First-principles data

crystal; space group; system; theory; result
Ba3SnS5; P4/ncc; -; r2SCAN; "modulus of elasticity in shear 20 GPa; elastic modulus (E) 49 GPa"
CrNiB3; Cmcm; (010) surface; r2SCAN; WF 5.05 eV